Crystal  Space group  Functional  Remark  ΔH_mix relative to Zr3GeO8 (I-42m) and Sn3GeO8 (I-42m) [meV atom⁻¹]
ZrSn2GeO8  I-4  LDA  doubtful: the cell and its end members may not have kept one structure  8.705
Zr2SnGeO8  I-42m  PBE  doubtful: the cell and its end members may not have kept one structure  19.43